Simulation summary

Al₃AsInP₂Sb (Cm, No. 8); r2SCAN+D3(BJ); computed minimum direct band gap: 1.292 eV
HfO₈Ta₂V (C222, No. 21); SCAN (remark: doubtful: it includes the strain energy of another functional's geometry); formation energy: -3.16 eV atom⁻¹
AgAlTe₄Ti (I4̄, No. 82); r2SCAN; calculated density: 4.985 g/cm³; nearest-neighbor distance averaged over all atoms: 2.652 angstrom; length of lattice vector a: 6.250 angstrom; lattice parameter c: 11.82 angstrom; ⟨dNN⟩ (Ti site, 4-fold coordination): 2.627 angstrom
AlN₄ScY₂ (C2/m, No. 12), under uniaxial strain of +2% in the [010] direction; PBEsol; mean atomic volume: 12.2 Å³ per atom
Nb₆O₁₆Pb (Amm2, No. 38); HSE06; computed minimum direct band gap: 3.473 eV
Be₂Mg₂Te₅Zn (R3m, No. 160); r2SCAN; mean atomic volume: 23.0 Å³ per atom
Ag₂BaSe₃SnTe (P1, No. 1), -2% biaxial strain parallel to (001); LDA; strain-induced change in total energy: 3.850 meV per atom; average in-plane normal stress (+ tensile, − compressive): -1.085 GPa
NaCuIn2Se4 (Ama2); HSE06; computed band gap Eg: 0.37 eV
BaIrO₆Pt (P312, No. 149), -0.5% biaxial strain parallel to (0001); r2SCAN+rVV10 (remark: doubtful: the gap is so narrow that the bands may be crossed or inverted); computed band gap Eg: 0.13 eV
Cd₃HgSTe₃ (R3m, No. 160); r2SCAN; N(E) within ~0.2 eV of EF: 0.361 states/eV per atom
KNbO₃ (Pm3̄m, No. 221); HSE06; length of lattice vector a: 3.980 angstrom; calculated density: 4.741 g/cm³; nearest-neighbor distance averaged over all atoms: 2.155 angstrom; distance from potassium to the closest atom in its first coordination shell: 2.814 angstrom; longest K–X distance (X = first-shell neighbor): 2.814 angstrom [measured: a = 4.018 Å (cubic perovskite), density = 4.634 g/cm³ (cubic perovskite, calculated from crystal structure)]
MnPRb (P4/nmm, No. 129); LDA (remark: doubtful: this method may have relaxed the cell to another structure than the given one); mean atomic volume: 25.2 Å³ per atom
Pd₂Sn₂Y (I4/mmm, No. 139), using the YPd₂Ge₂ cell parameters; HSE06; N(E) within ~0.2 eV of EF: 0.327 states/eV per atom
IrCo5Ni (Cmcm); r2SCAN (remark: doubtful); mean atomic volume: 11.4 Å³ per atom
LaKF4 (P4/mmm); PBEsol; mean atomic volume: 16.8 Å³ per atom
HfNi₂Si₂Ti (Amm2, No. 38), +1.5% biaxial strain parallel to (001); r2SCAN; length of lattice vector a: 3.668 angstrom; cell length b: 3.564 angstrom; lattice parameter c: 13.39 angstrom; calculated density: 7.585 g/cm³; nearest-neighbor distance averaged over all atoms: 2.506 angstrom; distance from titanium to the closest atom in its first coordination shell: 2.401 angstrom